Simulation summary

Calculations on CaZn2O3 (space group Cmc2_1) with r²SCAN yield a magnetization M of 0.00 μB/atom. Calculations on TiN2O6 (space group P-1) with r2SCAN+U+rVV10 yield a magnetization M of 0.00 μB/atom. Calculations on Cr2Si (space group Pnma) with r2SCAN+rVV10 yield a magnetization M of 0.01 μB/atom. Calculations on monoclinic Pb3(PO4)2 with r²SCAN yield a magnetization M of 0.00 μB/atom. Calculations on Ag16Zn15MnF48 (space group I4/mmm) with r²SCAN (remark: the magnetic order is undecided) yield a magnetization M of 0.06 μB/atom. With r²SCAN, we obtain for GdB2C (space group Pbam) (remark: the magnetic order is undecided) a magnetization M of 0.00 μB/atom. With r²SCAN, we obtain for Ga2HfTaN5 (space group Pm) a magnetization M of 0.00 μB/atom. Calculations on Mg2ScN2H (space group R3m) with r²SCAN yield a magnetization M of 0.00 μB/atom. With r2SCAN+rVV10, we obtain for ZrMo2O7 (space group P2_1/c) (remark: the magnetic order is undecided) a magnetization M of 0.20 μB/atom. With r²SCAN, we obtain for PtIr2O6 (space group Pmn21) (remark: the magnetic order is undecided) a magnetization M of 0.03 μB/atom. Calculations on DyYb (space group R-3m) with r²SCAN (remark: 4f moments left out) yield a magnetization M of 0.00 μB/atom. With r2SCAN+rVV10, we obtain for AgAuRu2Se5 (space group Pca2_1) a magnetization M of 0.00 μB/atom.